DFT results

Compound; Space group; Case; Theory; Calculated energy separation between the highest filled and lowest empty states [eV]
In5GaP2As4; P3m1; Si substituting for Ga, 1 in 4; HSE12; 0.000